First-principles data

Formula & Symmetry & System & Theory & Electronic density of states near the Fermi level (within about 0.2 eV) [states/eV per atom] \\
\hline
Ca2 Ga2 Sr1 (100) surface & I4/mmm & 14.5 Å thick film & HSE06 hybrid DFT & 0.591 \\
Ag1 Pt4 (001) surface & C2/m & 12.0 Å thick film & r2SCAN meta-GGA & 1.373 \\